Computed values

H/Ge(111) at a coverage of one H on every top-layer Ge atom, etch step (*Ge)SiCl3 + HF(g) → *GeH + SiCl3F(g) (HF breaking the last Si-Ge back bond), in-plane cell area of 1.25 nm² by r2SCAN+rVV10 -> Si-F distance at the transition state (a bond that the reaction forms) 1.88 Å, Ge-H distance at the transition state (a bond that the reaction forms) 1.81 Å, scissile F–H bond length in the transition structure 1.22 Å, scissile Si–Ge bond length in the transition structure 2.74 Å, lower bound for the imaginary wavenumber at the transition state 958 cm⁻¹
amorphous SiO2 slab carrying 4.1 F atoms per nm² of surface, etch step (*O)SiF3 + NF3(g) → *ONF2 + SiF4(g) (NF3 breaking the last Si-O back bond; once the site has reacted with 1 HF), scission of the 1.61 Å bond at the Si with starting bonds Si-F 1.56, 1.57, 1.57 Å and Si-O 1.61 Å, in-plane cell area 1.45 nm² by r2SCAN+rVV10 (remark: one patch of a glass that a learned potential made; one site of one small amorphous model; the surface is metastable, as it has a lower form) -> Si-F distance at the transition state (a bond that the reaction forms) 1.68 Å, O-N distance at the transition state (a bond that the reaction forms) 2.44 Å, scissile F–N bond length in the transition structure 2.34 Å, scissile Si–O bond length in the transition structure 1.72 Å, lower bound for the imaginary wavenumber at the transition state 201 cm⁻¹